Simulation summary

* GaN, Be_Ga–Zn_Ga pair, net spin 0 μB at charge 0 and 1 μB at charge -1: HSE06 (remark: one charge is never the lowest (negative U); one vibration describes it poorly; from an extrapolated curve; such barriers missed their lab check, and real ones can be far lower) classical electron capture barrier at charge 0 from the configuration coordinate diagram 0.11 eV
* α-Al2O3 (R-3c), Bi on Al's site, net spin 1 μB at charge -1 and 0 μB at charge -2: HSE06 (remark: such barriers missed their lab check, and real ones can be far lower) classical electron capture barrier at charge -1 from the configuration coordinate diagram 0.06 eV, Marcus activation energy for electron capture by the defect in charge state -1 0.06 eV
* m-HfO2, Ti_Hf–Li_i pair, net spin 1 μB at charge +2 and 0 μB at charge +1: r²SCAN (remark: the same atoms are lower as another defect; one charge would lose its carrier to a band; the host also self-traps holes; from an extrapolated curve; such barriers missed their lab check, and real ones can be far lower) classical barrier for hole capture at charge state +1 (configuration-coordinate diagram) 0.40 eV, Marcus barrier height for hole trapping at the defect with charge +1 0.41 eV
* 4H-SiC (P6_3mc), F_C–F_i pair, on the quasi-cubic site of C, net spin 0 μB at charge +2 and 1 μB at charge +1: DD-r2SCAN (remark: from an extrapolated curve; such barriers missed their lab check, and real ones can be far lower) classical electron capture barrier at charge +2 from the configuration coordinate diagram 1.19 eV
* β-Si3N4, Ge_Si–P_Si pair, net spin 1 μB at charge 0 and 0 μB at charge -1, in a metastable form at charge -1: HSE06 (remark: one charge is never the lowest (negative U); from an extrapolated curve; such barriers missed their lab check, and real ones can be far lower) classical barrier for hole capture at charge state -1 (configuration-coordinate diagram) 1.68 eV
* β-Ga2O3 (C2/m), Mo_Ga, on the Ga site with 6 O neighbours at a mean 2.00 Å, net spin 2 μB at charge +1 and 3 μB at charge 0: HSE06 (remark: from an extrapolated curve; such barriers missed their lab check, and real ones can be far lower) classical electron capture barrier at charge +1 from the configuration coordinate diagram 0.00 eV
* GaAs, Os_Ga, net spin 1 μB at charge 0 and 2 μB at charge -1: HISS (remark: the spin is unsure; from an extrapolated curve; such barriers missed their lab check, and real ones can be far lower) classical electron capture barrier at charge 0 from the configuration coordinate diagram 0.08 eV, classical barrier for hole capture at charge state -1 (configuration-coordinate diagram) 1.99 eV
* AlN, Zn_Al–v_N pair, net spin 1 μB at charge -1 and 0 μB at charge -2: r²SCAN (remark: a lower electronic state was found; one charge would lose its carrier to a band; such barriers missed their lab check, and real ones can be far lower) classical electron capture barrier at charge -1 from the configuration coordinate diagram 0.20 eV, Marcus activation energy for electron capture by the defect in charge state -1 0.20 eV
* InGaZnO4 (P2/m), Li_Zn–F_i pair, with its cations ordered, net spin 1 μB at charge -1 and 0 μB at charge -2: HISS (remark: the pair isn't bound at some charges; from an extrapolated curve; such barriers missed their lab check, and real ones can be far lower) classical barrier for hole capture at charge state -2 (configuration-coordinate diagram) 0.13 eV
* rutile GeO2, Co_Ge, net spin 2 μB at charge -1 and 3 μB at charge -2, in a metastable form at charge -1: HSE06 (remark: a lower electronic state was found; from an extrapolated curve; such barriers missed their lab check, and real ones can be far lower) classical barrier for hole capture at charge state -2 (configuration-coordinate diagram) 0.76 eV
* ordered Hf0.5Zr0.5O2 (Pc), Si_Hf, net spin 0 μB at charge 0 and 1 μB at charge -1, in a metastable form at charge -1: HISS (remark: it has rearranged away from the named sites; from an extrapolated curve; such barriers missed their lab check, and real ones can be far lower) classical electron capture barrier at charge 0 from the configuration coordinate diagram 0.04 eV, Marcus activation energy for electron capture by the defect in charge state 0 0.05 eV
* Si, substitutional gold neighboring interstitial vanadium, net spin 1 μB at charge +1 and 2 μB at charge 0: DD-r2SCAN (remark: may be a broken-symmetry spin state; from an extrapolated curve; such barriers missed their lab check, and real ones can be far lower) classical barrier for hole capture at charge state 0 (configuration-coordinate diagram) 0.34 eV
* GaP, v_P, net spin 1 μB at charge 0 and 0 μB at charge -1: r²SCAN (remark: one charge is never the lowest (negative U); one vibration describes it poorly; from an extrapolated curve; such barriers missed their lab check, and real ones can be far lower) classical electron capture barrier at charge 0 from the configuration coordinate diagram 0.08 eV, classical barrier for hole capture at charge state -1 (configuration-coordinate diagram) 0.29 eV
* ZrSiO4 (I4_1/amd), N_O, net spin 0 μB at charge +1 and 1 μB at charge 0: r²SCAN (remark: one charge is never the lowest (negative U); the same atoms are lower as another defect; the spin is unsure; a lower electronic state was found; the carrier changes its orbital on the way; one vibration describes it poorly; such barriers missed their lab check, and real ones can be far lower) classical barrier for hole capture at charge state 0 (configuration-coordinate diagram) 0.58 eV
* rutile (TiO2), Ga_Ti, net spin 1 μB at charge 0 and 0 μB at charge -1: DD-r2SCAN (remark: depends on the cell's size; such barriers missed their lab check, and real ones can be far lower) classical electron capture barrier at charge 0 from the configuration coordinate diagram 0.73 eV
* monoclinic ZrO2 (P21/c), interstitial C, net spin 1 μB at charge +3 and 0 μB at charge +2, in a metastable form at charge +3: r²SCAN (remark: one charge is never the lowest (negative U); such barriers missed their lab check, and real ones can be far lower) classical electron capture barrier at charge +3 from the configuration coordinate diagram 0.96 eV
* cuprite (Cu2O), H_i, net spin 0 μB at charge +1 and 1 μB at charge 0, in a metastable form at charge +1: DD-r2SCAN (remark: such barriers missed their lab check, and real ones can be far lower) classical barrier for hole capture at charge state 0 (configuration-coordinate diagram) 0.26 eV, Marcus barrier height for hole trapping at the defect with charge 0 0.22 eV
* α-CaF2, v_Ca, net spin 0 μB at charge 0 and 1 μB at charge -1: HISS (remark: a lower electronic state was found; one vibration describes it poorly; such barriers missed their lab check, and real ones can be far lower) classical barrier for hole capture at charge state -1 (configuration-coordinate diagram) 0.30 eV, Marcus barrier height for hole trapping at the defect with charge -1 0.32 eV
* hexagonal La2O3 (P-3m1), C_La, net spin 1 μB at charge -2 and 2 μB at charge -3, in a metastable form at charge -2: DD-r2SCAN (remark: one charge is never the lowest (negative U); the same atoms are lower as another defect; the carrier changes its orbital on the way; one vibration describes it poorly; the host also self-traps holes; from an extrapolated curve; such barriers missed their lab check, and real ones can be far lower) classical barrier for hole capture at charge state -3 (configuration-coordinate diagram) 2.04 eV
* alpha-quartz SiO2, B_Si–v_O pair, net spin 1 μB at charge 0 and 0 μB at charge -1: r²SCAN (remark: the pair isn't bound at some charges; one vibration describes it poorly; the carrier moves to other atoms on the way, and a lower barrier may exist; such barriers missed their lab check, and real ones can be far lower) classical barrier for hole capture at charge state -1 (configuration-coordinate diagram) 0.77 eV, Marcus barrier height for hole trapping at the defect with charge -1 0.53 eV
* ZnO, Na_Zn–v_O pair, net spin 0 μB at charge +1 and 1 μB at charge 0: r²SCAN (remark: one charge is never the lowest (negative U); one charge would lose its carrier to a band; such barriers missed their lab check, and real ones can be far lower) classical electron capture barrier at charge +1 from the configuration coordinate diagram 0.33 eV
* MgO, Mn_Mg, net spin 3 μB at charge +2 and 4 μB at charge +1: DD-r2SCAN (remark: such barriers missed their lab check, and real ones can be far lower) classical barrier for hole capture at charge state +1 (configuration-coordinate diagram) 0.09 eV, Marcus barrier height for hole trapping at the defect with charge +1 0.04 eV
* zinc-blende InP (F-43m), W on In's site, net spin 2 μB at charge +1 and 1 μB at charge 0: DD-r2SCAN (remark: from an extrapolated curve; such barriers missed their lab check, and real ones can be far lower) classical electron capture barrier at charge +1 from the configuration coordinate diagram 0.05 eV